## amorphous InGaZnO4, Zn atom (bonded to 4 O at 1.91 to 2.17 Å), defect-free, quenched sample 4
HSE06 on r²SCAN geometries results
remark: such values missed their lab check; a learned potential made the glass; the sign means little, as η is near 1
electric quadrupole interaction constant C_Q(⁶⁷Zn): -19.8 MHz